Computed values

crystal	symmetry	case	functional	remark	result
α-trisilicon tetranitride	-	Er_{Si}, 6c site, 4 N neighbors, mean distance 1.74 Å, chemical potentials giving the lowest formation energy: Δμ(Er) = -3.09 eV, Δμ(Si) = -1.6 eV (elemental references)	r2SCAN with HSE06 band edges	not converged with the cell's size; the defect may not keep this charge in a larger cell; the guest's 4f shell is frozen; not checked against measurements	formation energy (charge +2, Fermi level at VBM) 3.40 eV
monoclinic ZrO2	P21/c	interstitial As, in the growth that favours it most, with chemical potentials relative to the elements of 0 eV for As	r2SCAN with HSE06 band edges	a lower state may be missing; an unsure finite-size correction; not checked against measurements	formation energy (charge +5, Fermi level at VBM) -6.70 eV; formation energy (charge +4, Fermi level at VBM) -4.54 eV
rutile TiO2	P42/mnm	N on O's site, in the growth that favours it most, with chemical potentials relative to the elements of -1.03 eV for N and -3.54 eV for O	r2SCAN with HSE06 band edges	an unsure finite-size correction; not checked against measurements	formation energy (charge +5, Fermi level at VBM) -4.20 eV
3C-carborundum	-	Mn_{i}, under the most favourable growth conditions for the dopant, Δμ_Mn = -0.39 eV relative to the elemental phase	r2SCAN with HSE06 band edges + a hydrogenic model with r2SCAN's band mass	a lower state may be missing; not checked against measurements	formation energy (charge 0, Fermi level at VBM) 6.05 eV
cassiterite (stannic oxide)	-	W_{i}, under the most favourable growth conditions for the dopant, Δμ_W = -0.93 eV relative to the elemental phase	r2SCAN with HSE06 band edges	a lower state may be missing; an unsure finite-size correction; not checked against measurements	formation energy (charge +5, Fermi level at VBM) -5.97 eV; formation energy (charge +4, Fermi level at VBM) -4.93 eV; formation energy (charge +3, Fermi level at VBM) -2.87 eV; energy of defect formation with the Fermi level at the gap centre 0.77 eV
cadmoselite (cadmium(II) selenide)	-	Na_{i}, under the most favourable growth conditions for the dopant, Δμ_Na = -1.27 eV relative to the elemental phase	r2SCAN+rVV10 with HSE06 band edges + a hydrogenic model with r2SCAN's band mass	a lower state may be missing; not checked against measurements	formation energy (charge 0, Fermi level at VBM) 0.50 eV
ZnInGaO4	R3m	Re on Zn's site, in the growth that favours it most, with chemical potentials relative to the elements of 0 eV for Re and -0.82 eV for Zn	r2SCAN with HSE06 band edges	not checked against measurements	formation energy (charge +2, Fermi level at VBM) -2.98 eV
YAG (yttrium aluminum garnet)	Ia-3d	Ti_{i}, under the most favourable growth conditions for the dopant, Δμ_Ti = -0.41 eV relative to the elemental phase	r2SCAN with HSE06 band edges	a lower state may be missing; not checked against measurements	formation energy (charge +2, Fermi level at VBM) -3.69 eV; formation energy (charge +1, Fermi level at VBM) 1.62 eV; formation energy (charge 0, Fermi level at VBM) 7.19 eV
HfZrO4	P-1	Al on Zr's site, an ordered alloy, in the growth that favours it most, with chemical potentials relative to the elements of -6.62 eV for Al and -9.04 eV for Zr	r2SCAN with HSE06 band edges	not checked against measurements	formation energy (charge +1, Fermi level at VBM) 1.69 eV; formation energy (charge -1, Fermi level at VBM) 3.87 eV; energy of defect formation with the Fermi level at the gap centre 1.18 eV
zinc blende gallium(III) antimonide	F-43m	Te_{Sb}, best-case growth conditions for incorporation, μ_Te = -0.83 eV and μ_Sb = -0.42 eV with the elemental standard states as zero	r2SCAN+rVV10 with HSE06 band edges	an unsure finite-size correction; not checked against measurements	formation energy (charge +1, Fermi level at VBM) 0.05 eV; energy of defect formation with the Fermi level at the gap centre 0.49 eV
α-germanium monotelluride	-	Sn_{Te}, best-case growth conditions for incorporation, μ_Sn = -0.55 eV and μ_Te = -0.08 eV with the elemental standard states as zero	r2SCAN+rVV10 with HSE06 band edges	not checked against measurements	formation energy (charge -2, Fermi level at VBM) 2.02 eV; energy of defect formation with the Fermi level at the gap centre 1.30 eV
tetragonal BaTiO3	P4mm	interstitial W, in the growth that favours it most, with chemical potentials relative to the elements of 0 eV for W	r2SCAN with HSE06 band edges	the perfect host is probably unstable at 0 K; a lower state may be missing; an unsure finite-size correction; the guest may have taken a host atom's site; not checked against measurements	formation energy (charge +6, Fermi level at VBM) -9.71 eV
tungstenite (tungsten disulphide)	P63/mmc	K_{W}, best-case growth conditions for incorporation, μ_K = -2.6 eV and μ_W = -2.74 eV with the elemental standard states as zero	r2SCAN+rVV10 with HSE06 band edges	not converged with the cell's size; a lower state may be missing; not checked against measurements	formation energy (charge -2, Fermi level at VBM) 8.11 eV
zinc blende aluminium antimonide	-	Ge_{Al}, best-case growth conditions for incorporation, μ_Ge = 0 eV and μ_Al = -0.48 eV with the elemental standard states as zero	r2SCAN+rVV10 with HSE06 band edges	not checked against measurements	formation energy (charge +1, Fermi level at VBM) -0.17 eV; formation energy (charge -1, Fermi level at VBM) 2.62 eV
beta-gallia	-	K_{Ga}, 4i Wyckoff site, 6 O neighbours, mean distance 2.00 Å, chemical potentials set to the elemental phases	HSE06	not checked against measurements	formation energy (charge 0, Fermi level at VBM) 8.41 eV
cubic strontium titanium oxide	-	Ge_{Sr}, best-case growth conditions for incorporation, μ_Ge = 0 eV and μ_Sr = -4.45 eV with the elemental standard states as zero	r2SCAN with HSE06 band edges	not checked against measurements	formation energy (charge +2, Fermi level at VBM) -3.11 eV; formation energy (charge +1, Fermi level at VBM) -0.60 eV; formation energy (charge 0, Fermi level at VBM) 0.98 eV; energy of defect formation with the Fermi level at the gap centre 0.22 eV